First-principles data

a-SiO2 (4.1 OH/nm²), reaction O-H* + Al(iBu)3 → O-Al(iBu)2* + isobutane (Al(iBu)3 = triisobutylaluminium), 1.45 nm² cell, gas at 10 Pa | transition-state theory on HSE06-D3(BJ)//r2SCAN+rVV10 (remark: not checked against measurements; one patch of a glass that a learned potential made; the reference surface relaxed to a lower form; the slab has a lower form) | log10(k_des/s⁻¹) of the gaseous product at 250 °C 12.9
Mo(NtBu)2(NMe2)2 adsorbed on amorphous HfO2 with 6.7 OH per nm², coverage 0.42 per nm², intact | ωB97M-V//r2SCAN+rVV10 (remark: not checked against measurements; one small patch, and a learned potential made the glass; at best metastable, as a reacted form is lower in r2SCAN+rVV10) | E_ad (negative values indicate attraction to the surface) -1.87 eV
hydrogen abstraction from HCOOH* by acac*, yielding HCOO* and Hacac*, on Ir(211), Hacac: acetylacetone (enol), acac: acetylacetonate | rev-vdW-DF2 (remark: not checked against measurements) | energy change of the surface reaction, each species adsorbed on its own -0.61 eV
a-InGaZnO4 at a low density of 5.24 g/cm³, O atom (bonded to 1 In and 2 Ga; 3.45 Å from the defect) at an O vacancy (charge +2; the missing O was bonded to 2 Ga and 1 Zn; nearest metals Zn at 2.3 Å, Ga at 2.5 Å, Ga at 2.7 Å, In at 3.3 Å and Ga at 3.8 Å) | r²SCAN (remark: not checked against measurements; a learned potential made the glass; includes a lasting rearrangement of the glass; without the cell's charged background, about 0.2 eV higher per unit of positive charge; with the core hole its sign may differ) | O 1s binding energy shift in the initial-state approximation, relative to the O mean in the pristine film 0.11 eV | ΔE_B(O 1s, initial state) with respect to the same site in the defect-free cell 0.03 eV
2H-Se2W, interstitial Ni atom | HSE | nearest-neighbor Ni-Se distance (charge state +1) 2.28 Å
MoO(C6H6)* → MoO* + C6H6* on Mo(111) | harmonic transition-state theory on r2SCAN+rVV10//rev-vdW-DF2 (remark: the same calculation in rev-vdW-DF2 missed its lab check on barriers; no saddle, as the path falls straight to the products) | base-10 logarithm of the forward reaction rate constant in s⁻¹ at 200 °C 6.3 | base-10 logarithm of the forward reaction rate constant in s⁻¹ at 300 °C 7.6 | base-10 logarithm of the forward reaction rate constant in s⁻¹ at 400 °C 8.4 | log10 of the backward rate constant in site⁻¹ s⁻¹ at 300 °C and unit coverages 8.9
wz-AlN with a cation-site In concentration of 8.33%, (0001) film at +2% biaxial strain, one quasi-random Al44In4N48 cell, uniform polarization reversal through the layered hexagonal structure | DFT-LDA (remark: not checked against measurements) | energy barrier to polarisation reversal, ΔE_b 300.0 meV per formula unit | energy of the polarization-reversed state with respect to the starting state, for a fixed dopant arrangement 0.0 meV per formula unit | switched charge density along c divided by two (P_s) 124.2 μC/cm²
Mo/Ru/Mo structure with (110)-oriented bcc Mo on both sides of 4 monolayers of (0001)-oriented hcp Ru, listed from the bottom up, matched at 14:15:14 surface cells, strained by up to 1.8%, each crystal's close-packed rows turned from the last one's by 11° then 11° | r²SCAN (remark: an idealized interface) | areal Bader charge density of the bottom Mo 3.2 e/nm² | Q_Bader/A of the Ru -6.3 e/nm² | net Bader charge of the upper Mo normalised to interface area 3.2 e/nm²
hexagonal tantalum silicide (TaSi2) in No. 180, interstitial F atom, another low site, F next to 2 Si and 1 Ta, 1.16 Å from the nearest ideal Si site | r2SCAN+rVV10 on rescaled r2SCAN geometries (remark: not checked against measurements) | relative energy E_rel with respect to the site most favoured by r2SCAN (F with 1 Si and 2 Ta neighbours, no zero-point correction) 0.15 eV
gas-phase dissociative ionization e⁻ + B(OiPr) → B⁺ + OiPr + 2 e⁻ | r2SCAN-D4//ωB97X-D3(BJ) (remark: not checked against measurements) | 0 K thermochemical threshold energy 14.90 eV
gas-phase reaction GeMe3(NH2) → GeMe3 + NH2 | a collision-limit estimate on ωB97M(2)//PBE0-D3(BJ) (remark: not checked against measurements) | upper-bound log10 k(p→∞) at 200 °C, with k in s⁻¹ -23.7 | upper-bound log10 k(p→∞) at 300 °C, with k in s⁻¹ -16.4 | upper-bound log10 k(p→∞) at 400 °C, with k in s⁻¹ -11.4
a 3-atom Cu cluster on 4H-SiC(0001), with one H on each top Si atom, unreacted with the surface | r2SCAN+rVV10 (remark: this method missed its lab check; rests on an intact structure that is metastable against reacting with the surface) | energy of the heaped or upright form less the flat-lying form -0.33 eV
gas-phase reaction Ti(OEt)4 → TiH(OEt)3 + MeCHO | PBE0-D3(BJ) (remark: not checked against measurements) | reaction enthalpy ΔH_r at T = 298 K 215.9 kJ mol⁻¹ | ΔrS(298 K, 1 bar) 173 J/(mol K)
Cu2O(100) with 5.6×10¹⁴ cm⁻² bridging OH (copper native oxide model), reaction Ru(tmm)(CO)3 → Ru(tmm)(CO)2* + CO (Ru(tmm)(CO)3 = tricarbonyl(trimethylenemethane)ruthenium) at a full inhibitor layer of acetic acid (bound by AcOH + OH* → C2H3O2* + H2O; 5.6 per nm²), 1.43 nm² cell | rev-vdW-DF2//r2SCAN+rVV10 (remark: not checked against measurements; a surface atom is drawn up, over an unknown barrier; from a constrained structure, not a true saddle; its electronic state is in doubt) | saddle-point energy relative to the isolated reactants 3.99 eV | activation barrier relative to the adsorbed state 4.37 eV | change in transition-state energy on inhibition, inhibited minus uninhibited, most favourable site on each surface 3.08 eV
bulk Y2O3 in Ia-3, etch reaction 1/2 Y2O3(s) + 3 Hhfac(g) → Y(hfac)3(g) + 1.5 H2O(g) | RPBE//r2SCAN+rVV10 (remark: only r2SCAN+rVV10 has a lab check's verdict) | overall reaction energy, normalised to the number of atoms removed -1.07 eV
bare Ru(0001), reaction HfCp(NMe2)3 → C11H22HfN3* + H* (by C-H scission; HfCp(NMe2)3 = (cyclopentadienyl)tris(dimethylamido)hafnium) at a full inhibitor layer of (dimethylamino)trimethylsilane (bound by SiMe3(NMe2) → SiC5H14N* + ½ H2; 1.9 per nm²), 1.57 nm² cell | r2SCAN+rVV10 (remark: an unconfirmed saddle; the inhibitors move aside, over an unknown barrier) | reacting C–H bond distance at the saddle point 1.59 Å | reacting H–Ru bond distance at the saddle point 1.63 Å | reacting C–Ru bond distance at the saddle point 2.34 Å